{"formula": "orthorhombic CaP₂Sr₂", "sg": "Cmc2₁", "xc": "r2SCAN+rVV10 and r2SCAN", "second-order elastic constant C11 [GPa]": 85.7, "second-order elastic constant C12 [GPa]": 27.8, "second-order elastic constant C13 [GPa]": 28.5, "second-order elastic constant C22 [GPa]": 69.3, "second-order elastic constant C23 [GPa]": 29.8, "second-order elastic constant C33 [GPa]": 52.2}